DFT results

At the CHGNet 0.3.0 (machine-learned potential) level, hexagonal TcN (technetium mononitride) [P63/mmc] (+2.4% biaxial strain in the (0001) plane) shows a volume of 10.0 Å³/atom.

At the r2SCAN+rVV10 level, HfTiNb2N4 [P2/m] shows a density of states within about 0.2 eV of the Fermi level of 0.387 states/eV per atom.

At the HSE06 level, an isolated sheet of Bi2S3 (bismuth trisulfide) shows an electron affinity of 4.23 eV.

According to PBE, YScTa2O8 [C2] (+1% biaxial strain in the (001) plane) has a lattice constant a of 6.962 Å, a lattice constant b of 11.00 Å, a lattice constant c of 5.020 Å, a density of 7.171 g/cm³, a mean distance to the nearest neighbour of 1.968 Å and a shortest distance from O to its first shell of neighbours of 1.888 Å.

At the PBE+D3(BJ) level, As2O2BrI [P4mm] shows a lowest optical phonon at the zone centre (negative if imaginary) of -149.4 cm⁻¹.

According to r²SCAN, GaSc5N6 [P-6m2] (+1.5% uniaxial strain along [0001]) has a hole mass (harmonic mean over directions) of 0.322 m_e, an energy relative to the unstrained cell of 2.175 meV/atom and a uniaxial stress, positive in tension of 3.854 GPa.

At the LAK level, AuMgPt4 [P-6] shows a density of states within about 0.2 eV of the Fermi level of 0.564 states/eV per atom.

According to HSE06, CrTaO4 [Cmmm] (-1% biaxial strain in the (001) plane) has a magnetic moment of 0.50 μB/atom.